Simulation summary

HSEsol run on Mg16Cd7Sb2Te23 (P1) finished: calculated band gap with spin-orbit coupling = 1.81 eV, density = 4.50 g/cm³, energy above competing phases = 41 meV/atom
r2SCAN meta-GGA run on Y₈O₁₀(O₂)F₂ (P-1, no. 2) finished: volume = 14.0 Å³/atom
r2SCAN meta-GGA run on Cr₇C₅ (Cmcm, no. 63) finished: volume = 9.5 Å³/atom
r2SCAN+rVV10 run on Ge₂BrF₃ (P2₁2₁2₁, no. 19) finished: net magnetic moment = 0.00 μB/atom